Within PET-MAD-S 1.6+D3(BJ) (machine-learned potential), MgLaCuP2 (P3m1) (-1.6% biaxial strain parallel to (11-20)) is found to have an elastic strain energy of 5.021 meV atom⁻¹ and a direction-averaged in-plane stress σ_ip (positive for tension) of -2.579 GPa.
Within r2SCAN+rVV10, pyrite-type magnesium peroxide (-3% biaxial strain parallel to (001), zero out-of-plane strain) is found to have an elastic strain energy of 21.99 meV atom⁻¹ and a direction-averaged in-plane stress σ_ip (positive for tension) of -12.87 GPa.